tetragonal Zn$_4$MgO$_5$ in I$\bar{4}$
functional: DFT-LDA
formation energy from the elements: -2.09 eV per atom

cubic InRhRuTi in F$\bar{4}$3m
functional: revTPSS
average volume per atom: 15.2 Å3/atom